1. Ba₃FeNb₂O₉ (#164): r2SCAN+U total magnetic moment per atom 0.0 μ_B/atom
2. W2C (P-31m): r2SCAN total magnetic moment per atom 0.0 μ_B/atom
3. Li₄Ni₃Sn₃Sb₂O₁₆ (#8): r2SCAN+U total magnetic moment per atom 0.0 μ_B/atom
4. In₂VTe₄ (#164): r2SCAN+rVV10 (remark: the magnetic order is undecided) total magnetic moment per atom 0.0 μ_B/atom
5. PbVO3 (P4mm): r2SCAN total magnetic moment per atom 0.0 μ_B/atom
6. mullite-type Al₅O₆(BO₃): r2SCAN total magnetic moment per atom 0.0 μ_B/atom
7. TiNi (I4/mmm): r2SCAN total magnetic moment per atom 0.0 μ_B/atom
8. NaInW₂O₈ (#13): r2SCAN total magnetic moment per atom 0.0 μ_B/atom